Calculated properties

Crystal	Space group	Case	Theory	Remark	Result
OH-covered am-InGaZnO₄ in a rearranged geometry, with 3.4 × 10¹⁴ OH/cm² replaced by Cl	-	reaction OH(surface) + 1/2 Cl2(g) → Cl(surface) + 1/2 O2(g) + 1/2 H2(g), surface unit cell of 1.16 nm²	rev-vdW-DF2//r²SCAN+rVV10	not checked against measurements; a rebuilt layer, which a real surface needn't reach; one patch of a glass that a learned potential made	mean reaction energy (from zero up to this coverage) 0.95 eV
Ti(HN(CH3)2)(N(CH3)2)N adsorbed on N/Ti-terminated TiN(100)	-	-	rev-vdW-DF2	-	net Bader charge on the adsorbate -0.16 e; work function change on adsorption (one adsorbate per 1.07 nm²) -0.67 eV; highest harmonic wavenumber of the adsorbate 3158 cm-1
bare Ta(110) surface	-	O atom (in C2H5O; bonded to C, and to 3 Ta of the surface) of reacted EtOH (split into C2H5O (on Ta) and H (on Ta)), surface coverage 0.81 nm⁻²	RPBE ΔSCF on r²SCAN+rVV10 geometries	other products may be lower	core-level O 1s binding energy (from the Fermi level, calibrated to one measured line) 532.32 eV
shorted thin-film capacitor of wurtzite-structured Zn₀.₆₇Mg₀.₃₃O(0001) with N-terminated TaN(111) as top and bottom electrodes	-	8 cation layers thick, ordered alloy with minority cations in zigzag chains, rock-salt TaN strained to match the film, abrupt interfaces, single domain	r²SCAN+rVV10	not checked against measurements; an electrode reconstructed	out-of-plane strain in the film's middle (relative to the bulk at the same in-plane lattice) 0.1 %
the gas-phase dissociative electron attachment e⁻ + ScEtCl2 → ScEtCl + Cl⁻	-	-	CCSD(T)//ωB97X-D3(BJ)	not checked against measurements	thermochemical threshold energy at 0 K 1.99 eV
amorphous In-Ga-Zn-O (In:Ga:Zn = 3:1:2)	-	O atom (bonded to 2 In and 1 Ga; 2.78 Å from the defect) at an O vacancy (charge +2; the missing O was bonded to 4 In; nearest metals In at 2.0 Å, In at 2.3 Å, In at 2.4 Å, In at 2.4 Å and Ga at 3.3 Å)	DFT (r2SCAN)	such values missed their lab check; a learned potential made the glass; includes a lasting rearrangement of the glass	quadrupole coupling C_Q of ¹⁷O 5.18 MHz; field-gradient asymmetry η 0.36
AlMe2(OiPr) adsorbed on dried amorphous SiO2, with strained, exposed Si and 1.4 free OH per nm²	-	coverage 0.69 per nm², reacted: its Al on 1 O, its O on 1 Si, inserted into a surface bond, and in the surface 1 Si-O bond opened	ωB97M-V//r²SCAN+rVV10	the same calculation in r2SCAN+rVV10 missed its lab check; one small patch, and a learned potential made the glass; counts from the monomer, though the vapour can be largely dimers; the surface is metastable, as it has a lower form; other products may be lower	reactive adsorption energy from the gas (negative if exothermic) -3.65 eV
TiAl3	I4/mmm	Ge migration by the vacancy mechanism, on Al's site, paired with a vacancy of Al	DFT (r2SCAN)	this method missed its lab check; an upper bound	activation energy of diffusion at a fixed vacancy concentration 0.96 eV
the aqueous oxidation of the Ge-H bond of GeH(GeH3)2-H (a cluster model of germanium) by H2O2	-	2 further explicit waters, etchant at 1 mol/L, one-step oxidation	ωB97M-V/SMD//B3LYP-D4	this method missed its lab check	Gibbs energy of the reactant complex relative to the separated reactants (25 °C) 25.9 kJ/mol; Gibbs energy of the product complex relative to the separated reactants (25 °C) -337.6 kJ/mol
hydroxylated m-ZrO₂(1̄11) with 4.5 bridging OH/nm²	-	tricarbonyl(trimethylenemethane)ruthenium adsorbed on a full inhibitor layer of acetic acid (bound by AcOH + OH* → C2H3O2* + H2O; 4.5 per nm²), less one molecule per cell,, 10 Pa gas pressure, 1.33 nm² cell	transition-state theory on rev-vdW-DF2//r²SCAN+rVV10	not checked against measurements; with estimated vibrations	log10 of the equilibrium fractional coverage by the intact molecule, ignoring reactions (250 °C) -7.4
gas-phase dissociation InH3(PMe3) → InH2(PMe3) + H	-	-	ωB97M-V//ωB97X-D3(BJ)	not checked against measurements	bond dissociation energy at 0 K 3.15 eV
aqueous species B(OH)₂–OPO(OH)₂	-	unreacted, with the bond to be attacked shown as a dash	B3LYP-D4/C-PCM	-	B-O distance (bond to the leaving group) 1.401 Å
isolated neutral Cu–Rb atom pair	-	state: lowest found, energy reference: free atoms	scalar-relativistic r²SCAN	not checked against measurements	interaction energy (0.6 Å apart) 967.3 eV; interaction energy (0.7 Å apart) 547.9 eV; interaction energy (0.8 Å apart) 308.5 eV; interaction energy (0.9 Å apart) 181.9 eV; interaction energy (1 Å apart) 111.7 eV; interaction energy (1.1 Å apart) 70.42 eV
HfO₂:Si,Sn (3.12 and 3.12 cat%, respectively) in the monoclinic P21/c phase	-	σ = 0, single SQS configuration, Hf₃₀SiSnO₆₄	DFT (LDA)	-	mean static permittivity (at fixed strain) 17.7; lowest principal static permittivity (at fixed strain) 14.7; middle principal static permittivity (at fixed strain) 17.9; highest principal static permittivity (at fixed strain) 20.5
amorphous In-Ga-Zn-O (In:Ga:Zn = 4:2:3)	-	O atom (bonded to 1 Ga and 2 Zn at 1.85 to 1.93 Å), no defects, quench #2	LAK on r²SCAN geometries	such values missed their lab check; a learned potential made the glass	quadrupole coupling C_Q of ¹⁷O 5.60 MHz
an extra Cl atom in amorphous Ru50Ta50	-	in one cell, at the most stable site, with nearby atoms Ta 2.48, Ru 2.49, Ta 2.49, Ta 2.51, Ta 2.59 Å away	DFT (r2SCAN)	a learned potential made the glass	Bader charge of Cl -0.88 e; rough partial volume of Cl 17.8 Å³; largest displacement of a host atom (one of Ta) 1.18 Å
the reaction CH3CH* + O* → CH2CH* + OH* on Cu(111)	-	-	harmonic transition-state theory on RPBE//rev-vdW-DF2	-	log10 of the forward rate constant in s⁻¹ (200 °C, per site at unit coverages) 6.4; log10 of the forward rate constant in s⁻¹ (300 °C, per site at unit coverages) 7.5; log10 of the forward rate constant in s⁻¹ (400 °C, per site at unit coverages) 8.2; log10 of the backward rate constant in s⁻¹ (300 °C, per site at unit coverages) 4.7
otherwise H-passivated Si(110) surface	-	reaction Si2H6(g) → SiH3* + SiH3* (dissociative adsorption) at two bonded surface atoms (bare Si and bare Si), surface cell area 1.25 nm²	transition-state theory on HSE06-D3(BJ)//r²SCAN+rVV10 with a CCSD(T) cluster correction	r2SCAN+rVV10 missed its lab check on barriers	log10 of the rate of crossing the barrier in s⁻¹ (from the gas at 1 Torr, per free site, 400 °C) 0.6; log10 of the rate of crossing the barrier in s⁻¹ (from the gas at 1 Torr, per free site, 600 °C) 0.9; log10 of the rate of crossing the barrier in s⁻¹ (from the gas at 1 Torr, per free site, 800 °C) 1.2; log10 of the rate of crossing the barrier in s⁻¹ (from the gas at 1 Torr, per free site, 1000 °C) 1.4; log10 of the rate constant of crossing the barrier in s⁻¹ (from the adsorbed state, 400 °C) 8.5; log10 of the rate constant of crossing the barrier in s⁻¹ (from the adsorbed state, 600 °C) 9.4
Tl-doped InGaZnO₄ (R3m, 11.1% of In sites substituted, 1.4×10²¹ cm⁻³)	-	crystalline, separate Ga and Zn layers, periodic dopants (q = 0), undoped r2SCAN cell, w/o SOC	DFT (r2SCAN)	not checked against measurements	number of free carriers per dopant in the host's bands 0.00
gas-phase dissociative electron attachment e⁻ + BH3(PMe3) → BH2(PMe3) + H⁻	-	-	ωB97M-V//ωB97X-D3(BJ)	not checked against measurements	thermochemical threshold energy at 0 K 3.22 eV
Rh₈Zn₅B₄	Cmmm, no. 65	after r2SCAN structural relaxation, unit cell with c < a < b	PBEsol + Boltzmann transport with a constant mean free path	the same calculation in r2SCAN missed its lab check; so anisotropic that a polycrystal's value can lie far from the mean	ordinary weak-field Hall coefficient at 295 K (negative if electron-like) (field along a) 3.28 ×10⁻¹⁰ m³/C; ordinary weak-field Hall coefficient at 295 K (negative if electron-like) (field along b) 1.60 ×10⁻¹⁰ m³/C; ordinary weak-field Hall coefficient at 295 K (negative if electron-like) (field along c) 0.338 ×10⁻¹⁰ m³/C; ordinary weak-field Hall coefficient at 295 K (negative if electron-like) (averaged over directions) 1.74 ×10⁻¹⁰ m³/C
Ta₃N₅ glass	-	reaction Ta-N + HF → Ta-F + H-N of one molecule with one Ta-N bond, single 2.11 Å bond picked for low TS energy, attacked Ta 7-fold coordinated by N, leaving N 3-fold coordinated by Ta with its other bonds at 91° and 138° to this one	r²SCAN+rVV10	a learned potential made the glass; other bonds change too; the molecule splits at another bond first; the attacked bond doesn't fully break	zero-point correction to the reaction energy (from the free gas and the empty glass) 0.12 eV
alpha-germanium monoselenide	Pnma, no. 62	In_Ge, Δμi = 0 for all elements, relative to the elemental phases	rev-vdW-DF2 with HSE06 band edges	not checked against measurements	formation energy with Fermi level in mid gap -0.11 eV; most stable charge with Fermi level in mid gap -1 e
4H-SiC(0001), with one H on each top Si atom, after adsorbing 12.2 O per nm²	-	removal of one surface atom as SiO(g), 0.98 nm² cell	rev-vdW-DF2//r²SCAN+rVV10	not checked against measurements; a rebuilt layer, which a real surface needn't reach; an upper bound; on the hexagonally stacked one of this polytype's two terraces	removal energy (at the easiest site found, with any ligands taken from the surface) 10.80 eV